DFT results

With PET-OMat-S (machine-learned potential), we obtain for yttrium rhodium silicide (Y2Rh3Si) [P63/mmc] a volume per atom of 17.5 Å3/atom.

With HSE06, we obtain for the (100) surface of Hf2TiN3 [P21/m] (16.2 Å film) a work function of 3.94 eV.